{"formula": "BaGaSbO5", "sg": "C2/c", "xc": "r2SCAN shifted to the HSE06 gap", "optical absorption edge at 1 μm⁻¹ (direct transitions only) [eV]": 4.09, "calculated absorption edge offset above Eg [eV]": 0.36, "optical absorption edge at 10 μm⁻¹ (direct transitions only) [eV]": 4.98, "direct optical absorption coefficient α at λ = 589 nm [per μm]": 0.00, "ideal solar cell efficiency η (thickness L = 0.5 μm, direct absorption) [%]": 0.0}
{"formula": "TlK4Cl5", "sg": "#87", "xc": "r2SCAN shifted to the HSE06 gap+SOC", "optical absorption edge at 1 μm⁻¹ (direct transitions only) [eV]": 4.43, "calculated absorption edge offset above Eg [eV]": 0.00, "optical absorption edge at 10 μm⁻¹ (direct transitions only) [eV]": 4.43, "direct optical absorption coefficient α at λ = 589 nm [per μm]": 0.00, "ideal solar cell efficiency η (thickness L = 0.5 μm, direct absorption) [%]": 0.0}
{"formula": "Be3AlH9", "sg": "Cc", "xc": "r2SCAN shifted to the HSE06 gap", "optical absorption edge at 1 μm⁻¹ (direct transitions only) [eV]": 6.14, "calculated absorption edge offset above Eg [eV]": 0.84, "optical absorption edge at 10 μm⁻¹ (direct transitions only) [eV]": 6.56, "direct optical absorption coefficient α at λ = 589 nm [per μm]": 0.00, "ideal solar cell efficiency η (thickness L = 0.5 μm, direct absorption) [%]": 0.0}
{"formula": "InScRb2Te4", "sg": "#121", "xc": "r2SCAN+rVV10 shifted to the HSE06 gap", "optical absorption edge at 1 μm⁻¹ (direct transitions only) [eV]": 2.88, "calculated absorption edge offset above Eg [eV]": 0.17, "optical absorption edge at 10 μm⁻¹ (direct transitions only) [eV]": 2.99, "direct optical absorption coefficient α at λ = 589 nm [per μm]": 0.00, "ideal solar cell efficiency η (thickness L = 0.5 μm, direct absorption) [%]": 5.7}
{"formula": "RbTlCu2Cl4", "sg": "I222", "xc": "r2SCAN+rVV10 shifted to the HSE06 gap", "optical absorption edge at 1 μm⁻¹ (direct transitions only) [eV]": 4.26, "calculated absorption edge offset above Eg [eV]": 0.25, "optical absorption edge at 10 μm⁻¹ (direct transitions only) [eV]": 4.32, "direct optical absorption coefficient α at λ = 589 nm [per μm]": 0.00, "ideal solar cell efficiency η (thickness L = 0.5 μm, direct absorption) [%]": 0.0}
{"formula": "C18H14N4O2", "sg": "#2", "xc": "r2SCAN+rVV10 shifted to the HSE06 gap", "optical absorption edge at 1 μm⁻¹ (direct transitions only) [eV]": 3.90, "calculated absorption edge offset above Eg [eV]": 0.07, "optical absorption edge at 10 μm⁻¹ (direct transitions only) [eV]": 3.97, "direct optical absorption coefficient α at λ = 589 nm [per μm]": 0.00, "ideal solar cell efficiency η (thickness L = 0.5 μm, direct absorption) [%]": 0.1}
{"formula": "Pa2O3Br4", "sg": "#12", "xc": "r2SCAN+rVV10 shifted to the HSE06 gap", "optical absorption edge at 1 μm⁻¹ (direct transitions only) [eV]": 3.18, "calculated absorption edge offset above Eg [eV]": 0.03, "optical absorption edge at 10 μm⁻¹ (direct transitions only) [eV]": 3.43, "direct optical absorption coefficient α at λ = 589 nm [per μm]": 0.00, "ideal solar cell efficiency η (thickness L = 0.5 μm, direct absorption) [%]": 2.9}
{"formula": "C13H9ClF5N", "sg": "#7", "xc": "r2SCAN+rVV10 shifted to the HSE06 gap", "optical absorption edge at 1 μm⁻¹ (direct transitions only) [eV]": 5.43, "calculated absorption edge offset above Eg [eV]": 0.13, "optical absorption edge at 10 μm⁻¹ (direct transitions only) [eV]": 5.49, "direct optical absorption coefficient α at λ = 589 nm [per μm]": 0.00, "ideal solar cell efficiency η (thickness L = 0.5 μm, direct absorption) [%]": 0.0}
{"formula": "Pb3Ag2Br8", "sg": "#12", "xc": "r2SCAN shifted to the HSE06 gap+SOC", "optical absorption edge at 1 μm⁻¹ (direct transitions only) [eV]": 3.07, "calculated absorption edge offset above Eg [eV]": 0.12, "optical absorption edge at 10 μm⁻¹ (direct transitions only) [eV]": 3.40, "direct optical absorption coefficient α at λ = 589 nm [per μm]": 0.00, "ideal solar cell efficiency η (thickness L = 0.5 μm, direct absorption) [%]": 3.8}
{"formula": "K3MoH8", "sg": "I-42m", "xc": "r2SCAN shifted to the HSE06 gap", "optical absorption edge at 1 μm⁻¹ (direct transitions only) [eV]": 3.11, "calculated absorption edge offset above Eg [eV]": 0.11, "optical absorption edge at 10 μm⁻¹ (direct transitions only) [eV]": 4.89, "direct optical absorption coefficient α at λ = 589 nm [per μm]": 0.00, "ideal solar cell efficiency η (thickness L = 0.5 μm, direct absorption) [%]": 0.9}
{"formula": "V2Cd2CuO8", "sg": "#2", "xc": "r2SCAN shifted to the HSE06 gap", "optical absorption edge at 1 μm⁻¹ (direct transitions only) [eV]": 3.65, "calculated absorption edge offset above Eg [eV]": 0.06, "optical absorption edge at 10 μm⁻¹ (direct transitions only) [eV]": 3.65, "direct optical absorption coefficient α at λ = 589 nm [per μm]": 0.00, "ideal solar cell efficiency η (thickness L = 0.5 μm, direct absorption) [%]": 0.5}
{"formula": "BiLa3K4O8", "sg": "#166", "xc": "r2SCAN shifted to the HSE06 gap+SOC", "optical absorption edge at 1 μm⁻¹ (direct transitions only) [eV]": 3.90, "calculated absorption edge offset above Eg [eV]": 0.04, "optical absorption edge at 10 μm⁻¹ (direct transitions only) [eV]": 3.90, "direct optical absorption coefficient α at λ = 589 nm [per μm]": 0.00, "ideal solar cell efficiency η (thickness L = 0.5 μm, direct absorption) [%]": 0.1}
{"formula": "BeSeO3·H2O", "sg": "#19", "xc": "r2SCAN shifted to the HSE06 gap", "optical absorption edge at 1 μm⁻¹ (direct transitions only) [eV]": 6.68, "calculated absorption edge offset above Eg [eV]": 0.10, "optical absorption edge at 10 μm⁻¹ (direct transitions only) [eV]": 6.77, "direct optical absorption coefficient α at λ = 589 nm [per μm]": 0.00, "ideal solar cell efficiency η (thickness L = 0.5 μm, direct absorption) [%]": 0.0}
{"formula": "LiNa2OCl", "sg": "#123", "xc": "r2SCAN shifted to the HSE06 gap", "optical absorption edge at 1 μm⁻¹ (direct transitions only) [eV]": 4.60, "calculated absorption edge offset above Eg [eV]": 0.04, "optical absorption edge at 10 μm⁻¹ (direct transitions only) [eV]": 5.53, "direct optical absorption coefficient α at λ = 589 nm [per μm]": 0.00, "ideal solar cell efficiency η (thickness L = 0.5 μm, direct absorption) [%]": 0.0}
{"formula": "ReCsO2F4", "sg": "#113", "xc": "r2SCAN+rVV10 shifted to the HSE06 gap", "optical absorption edge at 1 μm⁻¹ (direct transitions only) [eV]": 5.11, "calculated absorption edge offset above Eg [eV]": 0.01, "optical absorption edge at 10 μm⁻¹ (direct transitions only) [eV]": 5.98, "direct optical absorption coefficient α at λ = 589 nm [per μm]": 0.00, "ideal solar cell efficiency η (thickness L = 0.5 μm, direct absorption) [%]": 0.0}
{"formula": "MgCa2BaSe4", "sg": "#63", "xc": "r2SCAN+rVV10 shifted to the HSE06 gap", "optical absorption edge at 1 μm⁻¹ (direct transitions only) [eV]": 3.36, "calculated absorption edge offset above Eg [eV]": 0.62, "optical absorption edge at 10 μm⁻¹ (direct transitions only) [eV]": 4.31, "direct optical absorption coefficient α at λ = 589 nm [per μm]": 0.00, "ideal solar cell efficiency η (thickness L = 0.5 μm, direct absorption) [%]": 2.4}